LaAuTe2 (space group Pm) was studied in r²SCAN+rVV10, where its E_hull equals 129 meV atom⁻¹, its E_coh equals 4.36 eV/atom, its ρ equals 8.09 g/cm³ and its ΔHf (incl. SOC) equals -1.101 eV/atom.
FrScPuSe5 (space group Cmcm) was studied in r²SCAN+rVV10, where its V/N equals 29.1 Å3/atom.
Ba3MgSi2O8 (space group P-3) was studied in DFT-r2SCAN, where its effective mass of conduction electrons within the a–b plane equals 1.1 m0 and its electron effective mass along c equals 1.2 m0.
Within DFT-HSE06, Rb3SmHo2Te6 (space group C2/m) (remark: 4f levels left out) is found to have a calculated minimum direct energy gap of 2.59 eV.
Within r²SCAN+rVV10, Ba2MgSnS5 (space group Cmc2_1) is found to have a shear modulus μ of 20.7 GPa, a Young's modulus E of 53.4 GPa, a Poisson's ratio (μ) of 0.29, a ρ of 4.12 g/cm³, an incompressibility K of 40.4 GPa and an elastic anisotropy (universal index) of 0.60.
Within DFT-r2SCAN, CrNiPt14 (space group P4/mmm) is found to have a Fermi-level density of states g(EF) in the presence of SOC of 1.30 per eV per atom and an E_coh with spin-orbit coupling of 5.11 eV/atom.
Within DFT-r2SCAN, Ca6N3Br2Cl (space group P-3m1) is found to have a magnitude of CQ(Cl) of 4.54 MHz and a highest nuclear quadrupole resonance frequency of chlorine of 2.27 MHz.
BaCu2In5 (space group Immm) was studied in DFT-r2SCAN, where its stiffness matrix element C44 equals 28.5 GPa, its stiffness matrix element C55 equals 25.4 GPa and its stiffness matrix element C66 equals 39.4 GPa.